First-principles data

Formula; Space group; Case; Theory; Remark; Ionisation energy [eV]
YScN2; P4/mmm; (110) surface, slab thickness = 4.7 Å; PBEsol; -; 2.84
ordered Ga0.5Al0.5N; -; (11-20)-cut slab, t ≈ 8 Å, outermost Ga atoms replaced with B; PBE; -; 5.28
CuPt-ordered InGaAs2; R3m; (11-20) surface, 8.3 Å film; HSE06; -; 5.33
Si; C2/m; (001) surface, H-terminated 11.1 Å slab; PBE; -; 5.00
AgGaNBr; R3m; (11-20) surface, 6.7 Å film; PBE+D3; -; 5.69
MgZnS2; R3m; (11-20) surface, 5.8 Å film; PBEsol; -; 6.06
LaZnSbO; P4/nmm; (100) surface, slab thickness = 8.4 Å; optB88-vdW; -; 2.94
TiSnS4; Imma; (110) surface, slab thickness = 7.6 Å; HSE06; -; 6.73
beta-ZrNCl; -; two-dimensional crystal, layer number N = 1; r2SCAN; -; 6.94
ordered GaAs0.8Sb0.2; R3m; (11-20) surface, slab thickness = 4.1 Å; PBEsol; -; 5.14
InTe; R3m; two-dimensional crystal, layer number N = 1; LDA; -; 5.61
BaZnF4; Cmc2_1; (010) surface, slab thickness = 21.8 Å; r2SCAN; -; 7.54
ordered Sr2Mg0.5Zn0.5N2; Cmmm; (100) surface, slab thickness = 8.1 Å; PBEsol; -; 3.17
scheelite-type HfSiO4; -; (001) surface, slab thickness = 5.3 Å; RPBE; -; 7.14
SiSSe; -; sheet; LDA; doubtful; 5.99
InGaAsSb; P3m1; (11-20) surface, 8.6 Å film; r2SCAN; -; 5.05